Computed values

When TiTaSiGe [Pmmm, No. 47] is calculated with rev-vdW-DF2 (remark: without LO-TO splitting), the top zone-centre optical mode is 360 cm⁻¹.